Al2BN3 (Cm) by PBE -> mean electronic relative permittivity 4.775
CaGeHgSe3 (P-6), point defect Ga_{Ge}, 1-in-6 replacement by PBE -> substitution energy -0.69 eV